Task: estimate the PET-OMAD-S (machine-learned potential) result for YGa2Ge2 (space group I4/mmm) (remark: doubtful: the cell is unstable against strain in DFT).
Answer: elastic modulus C11 78.10 GPa, elastic modulus C12 73.67 GPa, elastic modulus C13 55.31 GPa, elastic modulus C33 130.0 GPa and elastic modulus C44 5.40 GPa

Q: What does SevenNet-0 (machine-learned potential) give for NiIn6 (space group P4/mmm)?
A: The elastic modulus C11 is 60.43 GPa, the elastic modulus C12 is 45.54 GPa, the elastic modulus C13 is 38.75 GPa, the elastic modulus C33 is 54.70 GPa and the elastic modulus C44 is -4.90 GPa.

Q: What does PET-OMat-S (machine-learned potential) give for Zr6Sn2O (space group Fm-3m) (remark: doubtful: the cell is unstable against strain in DFT)?
A: The elastic modulus C11 is 113.5 GPa, the elastic modulus C12 is 117.1 GPa and the elastic modulus C44 is 50.70 GPa.

Q: What does SevenNet-0 (machine-learned potential) give for Ru5Al2 (space group R-3m)?
A: The elastic modulus C11 is 204.6 GPa, the elastic modulus C12 is 272.5 GPa, the elastic modulus C13 is 154.5 GPa, the elastic modulus C33 is 194.4 GPa and the elastic modulus C44 is 18.26 GPa.

Q: What does PET-MAD-S 1.6 (machine-learned potential) give for Pd2CuZn (space group P4mm) (remark: doubtful: it relaxed to a cell whose proportions differ from the given one's by over 8%)?
A: The elastic modulus C11 is 126.5 GPa, the elastic modulus C12 is 137.9 GPa, the elastic modulus C13 is 136.8 GPa, the elastic modulus C33 is 174.8 GPa and the elastic modulus C44 is 74.17 GPa.

Task: estimate the MACE-MPA-0 (machine-learned potential) result for NaFeSe2 (space group I-4m2) (remark: not the ground state).
Answer: elastic modulus C11 44.92 GPa, elastic modulus C12 22.72 GPa, elastic modulus C13 28.94 GPa, elastic modulus C33 45.87 GPa and elastic modulus C44 -2.60 GPa

Q: What does PET-OMAD-S (machine-learned potential) give for CsCl-type TlY (space group Pm-3m)?
A: The elastic modulus C11 is 55.06 GPa, the elastic modulus C12 is 58.41 GPa and the elastic modulus C44 is 38.15 GPa.

Q: What does rVV10 give for TiSnPtS6 (space group R3) (remark: doubtful: the cell is unstable against strain in DFT)?
A: The elastic modulus C11 is -58.72 GPa, the elastic modulus C12 is 209.0 GPa, the elastic modulus C13 is 18.59 GPa, the elastic modulus C33 is 33.20 GPa and the elastic modulus C44 is 5.90 GPa.

Task: estimate the LDA result for NaHgSbTe4 (space group I-4).
Answer: elastic modulus C11 21.58 GPa, elastic modulus C12 18.44 GPa, elastic modulus C13 10.94 GPa, elastic modulus C33 11.23 GPa and elastic modulus C44 7.11 GPa

Q: What does MACE-MPA-0 (machine-learned potential) give for LiTaSe3 (space group R3c)?
A: The elastic modulus C11 is 58.86 GPa, the elastic modulus C12 is 29.22 GPa, the elastic modulus C13 is 25.95 GPa, the elastic modulus C33 is 73.67 GPa and the elastic modulus C44 is 2.50 GPa.

Task: estimate the MACE-MPA-0 (machine-learned potential) result for Tl2WO4 (space group I-42m).
Answer: elastic modulus C11 30.70 GPa, elastic modulus C12 31.34 GPa, elastic modulus C13 20.35 GPa, elastic modulus C33 17.62 GPa and elastic modulus C44 0.12 GPa

Task: estimate the SevenNet-l3i5 (machine-learned potential) result for Rb2InBr5 (space group P4/mmm).
Answer: elastic modulus C11 16.08 GPa, elastic modulus C12 1.37 GPa, elastic modulus C13 4.27 GPa, elastic modulus C33 33.03 GPa, elastic modulus C44 -0.66 GPa and highest Γ-point phonon frequency of the simulation cell 175.4 1/cm

Task: estimate the PET-OMat-S (machine-learned potential) result for Nb3TiRh2 (space group P4mm).
Answer: elastic modulus C11 262.5 GPa, elastic modulus C12 124.3 GPa, elastic modulus C13 161.2 GPa, elastic modulus C33 239.3 GPa and elastic modulus C44 -9.58 GPa

Task: estimate the PBEsol0 result for ZrSn2GeO8 (space group I-4) (remark: doubtful: the cell is unstable against strain in DFT).
Answer: elastic modulus C11 326.9 GPa, elastic modulus C12 269.1 GPa, elastic modulus C13 145.9 GPa, elastic modulus C33 320.5 GPa and elastic modulus C44 27.05 GPa

Task: estimate the PET-OMat-S (machine-learned potential) result for BeCd4S2Se3 (space group R3m).
Answer: elastic modulus C11 11.32 GPa, elastic modulus C12 94.89 GPa, elastic modulus C13 37.12 GPa, elastic modulus C33 100.7 GPa and elastic modulus C44 13.96 GPa

Task: estimate the PET-MAD-S 1.6 (machine-learned potential) result for AlLaZnIn2 (space group I-4m2).
Answer: elastic modulus C11 111.5 GPa, elastic modulus C12 39.04 GPa, elastic modulus C13 57.91 GPa, elastic modulus C33 112.1 GPa and elastic modulus C44 -596.2 GPa